Calculated properties

Within MACE-MPA-0 (machine-learned potential), Pt2AgS4 [P2/m, #10] is found to have a B0 of 84 GPa.
β-dichromium nitride [P-31m, #162] (16 GPa) was studied in WC, where its density of electronic states g(E) within roughly 0.2 eV on either side of the Fermi level equals 1.038 states/eV per atom.
Mg7Pb [P-6m2] was studied in PBEsol, where its formation enthalpy equals 0.0 eV per atom.
orthorhombic perovskite strontium molybdate(IV) [Imma, #74] (uniaxial [001] strain of +1.5%, laterally clamped) was studied in HSE12+SOC (remark: doubtful), where its density of electronic states g(E) within roughly 0.2 eV on either side of the Fermi level equals 0.335 states/eV per atom.